Calculated properties

| Compound | Space group | System | Method | Remark | Result |
|---|---|---|---|---|---|
| wurtzite AlN | P63mc | Ir on Al's site, charge 0, spin 1, about C3v symmetry, nucleus: Ir with 4 N at 2.06 to 2.07 Å, part of the defect and with the most spin | PBEsol on HSE06 geometries | transition-metal guests' couplings missed their lab check; the orbital term is left out, and may be large; the isotropic part lacks core polarization | anisotropic ¹⁹³Ir hyperfine constant b (A∥ = a + 2b) -19.9 MHz |
| Na2Si2O5 in non-crystalline form | - | one triplet O2 molecule, at one cell's bottleneck, in a ring of 3 Na, 3 Si and 6 O atoms, centred 1.8 Å from the nearest atom of the undisturbed glass, closest contact O to Na 2.35 Å | rev-vdW-DF2 on r2SCAN+rVV10 geometries | not checked against measurements; a learned potential made the glass; bonds of the glass change; the search can miss sites where the gas takes an electron or reacts; one of the path's saddles is unconfirmed, so the barrier may be too low | percolation barrier for permeation through the glass, measured from the free gas 0.87 eV; migration energy E_m (deepest site to the peak of the lowest-barrier path across the glass) 0.89 eV |
| Cl-covered (7.7 atoms/nm²), Al/Co-terminated CoAl(110) surface with one H adatom added | - | 0.91 nm² cell | rev-vdW-DF2 | - | d(H_ads–Co_surf), shortest 1.66 Å; d(H_ads–Al_surf), shortest 1.88 Å |
| Al3Ta | I4/mmm | D022 structure, in shear on (001) along [010], other stresses relaxed | r2SCAN meta-GGA | - | change in volume when sheared to 1.4% strain 0.0 %; change in volume when sheared to 3.5% strain 0.1 %; change in volume when sheared to 7% strain 0.4 %; change in volume when sheared to 10.5% strain 1.0 %; change in volume when sheared to 14% strain 1.8 %; change in volume when sheared to 17.5% strain 2.7 % |